DFT results

GaN(10-10), with one NH2 on each top Ga and one H on each top N, surface N atom (bonded to 2 H, and to O of the adsorbate; donating an H bond to N; 1.8 Å above the adsorbate-free surface's top heavy atom) beside reacted O3 (split into H2NO (with NH2 from the slab, with no bond to the surface) and O2 (on Ga)), coverage 1.01 per nm² | r²SCAN+rVV10 (remark: other products may be lower) | shortest N–H bond length: 1.02 angstrom | length of the longest nitrogen–hydrogen bond: 1.04 angstrom | substrate–adsorbate bond distance d(N–O): 1.29 angstrom | H···A contact length of the donated hydrogen bond (A = N): 1.94 angstrom